Calculated properties

When tetragonal HfO₂:La,P (P42/nmc, 9.38% La and 9.38% P relative to all cations) (fully relaxed Hf₂₆La₃P₃O₆₄ supercell, one special quasi-random structure) is calculated with r2SCAN+rVV10 (remark: the tetragonal cell is distorted, and is tetragonal only on average), the mean bond length around La is 2.419 angstrom.
When (La, Cl) co-doped anatase TiO₂ (1 La_Ti + 1 Cl_O in 16 f.u.) (stress-free P1 structure, lowest-energy arrangement identified) is calculated with r2SCAN+rVV10 (remark: not checked against measurements), the mean bond distance around La is 2.369 angstrom, the d_min of La bonds is 2.297 angstrom, the ECN of La is 5.8, the largest La displacement magnitude u_max from ideal positions is 0.19 angstrom, the mean bond distance around Ti is 1.919 angstrom and the d_min of Ti bonds is 1.699 angstrom.